Compound, Symmetry, System, Method, Remark, Result, observed
Ca2BeAsP, C2/m, -, HSE06 hybrid DFT, -, calculated lowest direct bandgap 1.62 eV, -
CdSiP2, I-42d, -, "HSE06 with spin-orbit coupling where it matters, averaged at 300 K, over all directions", -, ⟨mh*⟩ (HSE06) 0.44 m₀, hole mass 0.7 m_e (chalcopyrite)
CuIn7Ga8Al16O48, C2, -, r2SCAN meta-GGA, -, bulk modulus 121 GPa, -
La2MoN3, Immm, -, "r2SCAN, harmonic", -, "lowest zone-center optical phonon frequency from r2SCAN (imaginary modes shown as negative) 105 cm-1; ω_max(Γ) (r2SCAN, no LO-TO splitting) 590 cm-1; lowest cell-doubling phonon frequency (r2SCAN, negative if imaginary) -53 cm-1; r2SCAN most negative phonon frequency (0 if no imaginary modes) -54 cm-1; phonon cutoff frequency from r2SCAN 732 cm-1", -
Sc2MgGa2(310) surface, P4/mbm, -, r2SCAN meta-GGA, -, surface energy per unit area 1.4 J m-2, -
Ge8Te7Se, R3m, point defect Na_Ge, a hydrogen-like model (on r2SCAN+rVV10's band mass), a hydrogen-like estimate, defect acceptor level above the VBM (DD-RSH-CAM) 0.00 eV; DD-RSH-CAM depth of the defect's deepest level from the nearer band edge 0.00 eV, -
Mg5Te4S, I-4m2, neutral point defect V_Mg, r2SCAN+rVV10, -, ΔM_tot per vacancy 0.00 μB, -
ScGeTe3, R-3, -, r2SCANh, -, calculated energy band gap 1.2 eV, -
La12Bi3TaO28, C2/m, -, r2SCANh, -, calculated band-gap energy (incl. SOC) 3.01 eV; density ρ 7.03 g cm⁻³; signed distance to the hull of all other phases (positive above) 2 meV/atom, -
SrEu2Zn, Cmcm, -, r2SCAN+rVV10, -, density ρ 5.22 g cm⁻³; signed distance to the hull of all other phases (positive above) 55 meV/atom; cohesive energy per atom 2.21 eV atom⁻¹; DOS at the Fermi level 0.93 per eV per atom, -
TaNiB, P-62m, -, r2SCAN meta-GGA, -, bulk modulus 287 GPa, -
Mg15SnSe8S8, Fmm2, -, r2SCANh, -, calculated energy band gap 2.3 eV, -